- Zr4PtC2 (space group Cmcm): DFT (r2SCAN) wavelength (dip in reflectance) 460 nm, reflectance (dip in reflectance) 36 %